Task: estimate the HSE06 result for orthorhombic CsSn2F5 (space group #42).
Answer: calculated E_gap 4.49 eV

Task: estimate the anisotropic Eliashberg theory in r2SCAN result for cubic CaIrSb (space group #216).
Answer: superconducting transition temperature from anisotropic Eliashberg theory with the r2SCAN functional 5.4 K

Q: What does r2SCAN give for monoclinic BaS2 (space group #15) (temperature: 300)?
A: The r2SCAN Boltzmann-transport lattice thermal conductivity κ_l along the best-conducting direction at 300 K is 3.18 W/(m·K), the isotropic average of the lattice thermal conductivity tensor at 300 K without isotopic disorder (phonon Boltzmann equation, r2SCAN meta-GGA) is 3.00 W/(m·K), the four-phonon scattering fraction for heat-carrying modes at 300 K from the Boltzmann transport equation with r2SCAN is 10 % and the phonon mean free path at 50% cumulative lattice thermal conductivity at 300 K (BTE, r2SCAN) is 23.8 nm.

Q: What does r2SCAN+rVV10 give for LiSrCuO3 (space group Amm2)?
A: The formation enthalpy is -1.80 eV atom⁻¹.

Q: What does r2SCAN give for tetragonal LiCa3Al8 (space group #115)?
A: The solar absorptance α_s (flat surface) is 32 %, the plasmonic FOM (−Re ε/Im ε) at 633 nm is 0.56, the R(633 nm) is 62 %, the daylight transmittance at a film thickness of 10 nm is 30 %, the absolute reflectance anisotropy between polarizations at 633 nm is 1 points and the second-highest principal plasma energy divided by the highest is 1.

Q: What does HSE06 give for tetragonal RbAgTe (space group #129)?
A: The calculated E_gap is 1.67 eV.

Task: estimate the r2SCAN, of the electrons alone, at long wavelengths result for half-Heusler TiIrSb (space group #216).
Answer: refractive index 4.027 and optical anisotropy Δn 0.000

Q: What does r2SCAN give for BeSO4 (space group I-4)?
A: The ρ is 2.50 g/cm3, the decomposition energy ΔE_d (compound minus competing phases) is -185 meV atom⁻¹ and the cohesive energy of the solid is 5.00 eV atom⁻¹.
When it is measured, the density is 2.5 g/cm³ (tetragonal, 298 K).

Q: What does r2SCAN+D4 give for tetragonal AlPBr4Cl4 (space group #115)?
A: The formation enthalpy is -0.98 eV atom⁻¹.

Task: estimate the r2SCAN+rVV10 result for trigonal InGaS (space group #164).
Answer: ρ 5.13 g/cm3, decomposition energy ΔE_d (compound minus competing phases) 128 meV atom⁻¹, cohesive energy of the solid 3.31 eV atom⁻¹ and N(E_F) 0.25 per eV per atom

Task: estimate the PET-MAD, on a structure that it relaxed and DFT didn't result for the (10-11) surface of Ca5La4Pd6 (space group R3).
Answer: adsorption energy of atomic hydrogen with the structure optimized and evaluated by a machine-learning potential -0.95 eV, adsorption energy of atomic oxygen with the structure optimized and evaluated by a machine-learning potential -3.56 eV and ΔE_ads(H*) − ΔE_ads(O*) (MLFF energies, MLFF-optimised structures) 2.60 eV

Q: What does r2SCAN give for tetragonal NaV2ReO9 (space group #85)?
A: The high-frequency dielectric constant is 3.64, the min. optical phonon freq. is 37 cm^-1, the max. Gamma-point phonon frequency (incl. LO/TO splitting) is 1111 cm^-1, the largest principal refractive index is 2.00 and the largest principal Born effective charge of V is 7.71 e.